First-principles data

Formula & System & Method & Remark & Thermodynamic charge-state transition energy (-1/-2) measured from the valence band top of amorphous InGaZnO$_{4}$ [eV] & Energy from the -1/-2 transition level up to the amorphous InGaZnO$_{4}$ CBM [eV] & Thermodynamic charge-state transition energy (-1/-2) measured from the valence band top of amorphous SiO$_{2}$ [eV] & Energy from the -1/-2 transition level up to the amorphous SiO$_{2}$ CBM [eV] \\
\hline
O interstitial near the amorphous SiO$_{2}$/amorphous InGaZnO$_{4}$ interface & 1.1 Å from interface 2 in a-InGaZnO$_{4}$, bonded to 3 In for q = +2 and to 1 Ga + 2 Zn for q = -2 & HSE & one site in one model; a metastable level; the glass itself may hold the carrier; not converged with the cell's size; this method missed its lab check & 1.75 & 0.87 & 2.91 & 4.56 \\